First-principles data

InGaZnO4 in the amorphous state, In atom (bonded to 6 O at 2.06 to 2.54 Å), defect-free, quenched sample 2 by r2SCAN with semicore states (remark: such values missed their lab check, which had only other elements; a learned potential made the glass) -> quadrupole coupling C_Q of ¹¹⁵In -320 MHz
wurtzite ZnO (space group P6_3mc, hexagonal), N atom occupying an O lattice site adjacent to a Cu atom occupying a Zn lattice site, charge +2, spin 1, about Cs symmetry, nucleus: Cu with 2 O at 1.85 Å and 1 N at 1.87 Å, part of the defect, 1.87 Å from the atom with the most spin by DFT-HSE06 (remark: not checked against measurements) -> quadrupole coupling eQVzz/h of ⁶³Cu -36.3 MHz, field-gradient asymmetry η 0.86
hydroxylated α-Al2O3(0001), with 15.3 bridging OH per nm², band of the antisymmetric deformation of CH3 bonded to C (mixed with the antisymmetric deformation of CH3 bonded to O; 4 modes per cell) at the reacting site after the step O-H* + Hf(MeCp)2Me(OMe) → O-Hf(MeCp)2(OMe)* + CH4, 1.4 nm² cell by r2SCAN+rVV10 (remark: not checked against measurements; the product may have lower forms) -> infrared intensity (per cell, field normal to the surface) 12 km/mol
gas-phase dissociative electron attachment e⁻ + Si(allyl)F3 → Si(allyl)F2 + F⁻ by PBE0-D3(BJ)//ωB97X-D3(BJ) (remark: not checked against measurements) -> thermochemical threshold energy at 0 K 3.21 eV